Computed values

Crystal, System, Functional, Remark, Result
the reaction CO2* → CO* + O* on Ru(10-15), -, optB88-vdW//rev-vdW-DF2, the same calculation in rev-vdW-DF2 missed its lab check, activation barrier from the adsorbed reactant 0.55 eV; energy of the transition state relative to the gas-phase reactant -0.59 eV
*Mo(CO)₆ → *Mo(CO)₅ + *CO on Mo(110) (CO precoverage 9.1 nm⁻²), lateral cell area: 1.75 nm², r2SCAN+rVV10//rev-vdW-DF2, the same calculation in rev-vdW-DF2 missed its lab check on clean surfaces' barriers, "activation barrier from the adsorbed reactant 0.69 eV; energy of the transition state relative to the gas-phase reactant -2.17 eV; energy of the transition state less that on the clean surface, both relative to the gas 2.98 eV"